DFT results

* amorphous In-Ga-Zn-O (In:Ga:Zn = 4:1:1), In atom (neighbours O at 2.03, 2.08, 2.08 and 2.08 Å; nearest metal Zn at 3.02 Å; 2.51 Å from the defect) at an O vacancy with one H 4.0 Å away (charge 0; as H on metal; the missing O was bonded to 3 In and 1 Ga; the metals nearest to the vacant site are In at 1.8 Å, In at 1.9 Å, In at 2.5 Å, In at 3.3 Å and In at 3.4 Å): LAK on r2SCAN geometries (remark: a learned potential made the glass; it may ionize in a larger cell; this form is never the stable one in HSE06) local s spin magnetization inside the PAW sphere 0.001 electrons, p spin population ρp inside the atom's PAW sphere -0.002 electrons, d-projected spin population within the atomic PAW sphere 0.000 electrons
* a-InZnO (In:Zn = 1:5), Zn atom (bonded to 5 O at 1.96 to 2.22 Å), quenched structure 3, no defects: r²SCAN (remark: such values missed their lab check; a learned potential made the glass) zinc-67 quadrupolar coupling C_Q -22.5 MHz, quadrupole asymmetry parameter η 0.86